Simulation summary

[r2SCAN] trigonal TiSnS2Te2 (#156) (remark: doubtful: it includes the strain energy of another functional's geometry): formation energy = -0.7 eV per atom
[MS-PBEl] orthorhombic Pt4AgTi5 (#47) (remark: doubtful: it includes the strain energy of another functional's geometry): formation energy = -0.8 eV per atom
[rVV10] orthorhombic ordered Bi2Te1.5S1.5 (#31): formation energy = -0.3 eV per atom
[revTPSS] cubic Mg2NiCu (#225): formation energy = 0.0 eV per atom
[LDA] monoclinic K2GaYO4 (#10): formation energy = -2.5 eV per atom
[r2SCAN] YAlC (Cmcm): formation energy = -0.6 eV per atom
[mBEEF] rhombohedral LuSc3O6 (#146): formation energy = -3.8 eV per atom
[AM05] Rb2NaTiOF5 (I4mm): formation energy = -3.1 eV per atom
[MACE-MPA-0 (machine-learned potential)] ZrPtAg (I4mm): formation energy = -0.6 eV per atom
[MACE-MPA-0 (machine-learned potential)] D019 WIr3: formation energy = -0.3 eV per atom
[PBEsol] tetragonal SrAg2Ga2 (#139): formation energy = -0.3 eV per atom
[HSE06] Mg3Cd3Pt4Au2 (I4/mmm): formation energy = -0.6 eV per atom